At the optB86b-vdW on r2SCAN geometries level, dissolved Cr in TaN in P-62m (rich limits set by the pure elements or spontaneous vacancies, ignoring other compounds) (remark: not checked against measurements; may not be converged with the cell's size; this route is in doubt) shows an equilibrium interstitial diffusion activation energy Q in the Ta-rich limit, measured from its lowest-energy site of 6.75 eV and an equilibrium interstitial diffusion activation energy Q in the N-rich limit, measured from its lowest-energy site of 9.44 eV.